Simulation summary

Crystal; Space group; Method; Volume [Å³ per atom]
tetragonal CoNiAl₂; P4/mmm; PBEsol; 11.5